Simulation summary

PBEsol (partly with r2SCAN force constants) + T-matrix and Boltzmann transport gives a Co-on-Ga substitution in 3C-GaP (defect density 1e20 cm-3, -1 charge state, 3 unpaired spins, electron-phonon scattering not included) (remark: the same calculation in r2SCAN missed its lab check on dopants that give free carriers; the defect's scattering is probably a little low; leaves out scattering by the defect's spin or reorientation; the change in the bonds probably reaches beyond the atoms calculated) a lattice thermal conductivity at 300 K with defect scattering from force-constant changes only of 80.6 W/mK.
ωB97X-D3(BJ) gives gaseous SiMe3(NMe2)⁺ (doublet, cation of: (dimethylamino)trimethylsilane (DMATMS)) a zero-point energy of 5.265 eV.
detailed balance with unit sticking on r2SCAN+rVV10//rev-vdW-DF2 gives NO* on W(110) (remark: the same calculation in rev-vdW-DF2 missed its lab check on binding energies; some starts fell apart, so it may be short-lived) a log₁₀ of the desorption rate coefficient in s⁻¹ at 200 °C of -24.6, a log₁₀ of the desorption rate coefficient in s⁻¹ at 300 °C of -17.3 and a log₁₀ of the desorption rate coefficient in s⁻¹ at 400 °C of -12.3.
ωB97M-V//r2SCAN+rVV10 predicts that the XeF2/wurtzite ZnO(10-10) adsorption system, fluorinated surface with 11.9 fluorine atoms/nm² (adsorbed without dissociation, 0.75/nm²) (remark: not checked against measurements; the surface is metastable, as it has a lower form; at best metastable, as a reacted form is lower in r2SCAN+rVV10) has an adsorption energy (negative if bound) of -0.77 eV.
r2SCAN+rVV10 predicts that the reaction O-H* + SiMe3Cl + pyridine → O-SiMe3* + pyridine·HCl (first ligand exchange) on silanol-terminated SiO2(101) in the α-cristobalite structure, α_OH = 4.9 OH/nm² (single silanols only) (1.63 nm² slab cell) (remark: this method missed its lab check on barriers) has an activation energy from the adsorbed state of 0.96 eV, a relative energy of the transition state (zero = separated reactants) of -0.46 eV, a reverse activation barrier measured from the adsorbed final state of 1.29 eV and an energetic span δE, max(E_j − E_i) with state j after state i, desorption included of 0.99 eV.
ωB97M-V//ωB97X-D3(BJ) predicts that the gas-phase dissociation RuOI2 → RuOI + I (remark: not checked against measurements; unsure, as CCSD(T) disagrees; a ground state's spin is unsure) has a bond cleavage energy at 0 K of 2.25 eV.
LC-ωPBE-D3(BJ)/SMD//B3LYP-D4 with no outer waters predicts that the aqueous conversion of [Co(C2H8N2)(H2O)4]³⁺ (octahedral, singlet, ligand bound by 2 amine N) to [Co(C2H8N2)(H2O)5]³⁺ (octahedral, quintet, ligand bound by 1 amine N) (balanced by liquid water; ligand, in any protonation state: ethylenediamine) (remark: not checked against measurements) has a standard Gibbs free energy change at 25 °C of 58.7 kJ mol⁻¹.
r2SCAN gives H_i point defect near the interface of a-Al2O3 on a-SiO2 (z = 0.3 Å into a-SiO2 (z = 0 at interface 2), nearest bonded atoms 1 O at q = +1 and 1 Al at q = -1, ε_F = ε_VBM of a-Al2O3, μ set by molecular H2) (remark: one site in one model; its depth differs with its charge; not checked against measurements) an E^f (q = +1) of -2.00 eV and an E^f (q = -1) of 3.89 eV.
r2SCAN predicts that an In atom (bonded to 5 O; to 6 O without the defect; 3.40 Å from the defect) at an O vacancy holding one H (charge -1; as H on metal; the missing O was bonded to 2 In and 1 Ga; nearest metals In at 1.4 Å, In at 1.9 Å, Ga at 2.2 Å, In at 3.4 Å and In at 3.4 Å) in amorphous oxide of In and Ga in the atomic ratio 2:1 (remark: such values missed their lab check, which had only other elements; a learned potential made the glass; metals trap two of the electrons, and in HSE06 such forms are almost never as stable as charge +1) has a ¹¹⁵In quadrupolar coupling constant C_Q of -262 MHz and an EFG asymmetry parameter η of 0.53.
PBE0-D3(BJ)//ωB97X-D3(BJ) predicts that the gas-phase dissociative electron attachment e⁻ + HfPhCl3 → HfCl3 + Ph⁻ (remark: not checked against measurements) has a thermochemical onset at 0 K of 2.84 eV.
optB88-vdW//rev-vdW-DF2 predicts that Al(CH3CH(CH3)O)(C2H5) adsorbed on Al-terminated Al3Ti(110) (remark: the same calculation in rev-vdW-DF2 missed its lab check) has a formation energy relative to Al(s), CH4(g), H2O(g) and H2(g) of 0.66 eV.
PBEsol ΔSCF on r2SCAN geometries gives Pd on Hf's site in monoclinic HfO2 (P21/c) (charge 0, atom: O with 1 Pd at 1.96 Å and 2 Hf at 2.07 to 2.10 Å, 2.0 Å from the defect) (remark: such values missed their lab check) an O 1s BE shift referenced to the same crystallographic site in the pristine host of 0.44 eV and a ΔE_B(O 1s) relative to the perfect-crystal O site average of 0.21 eV.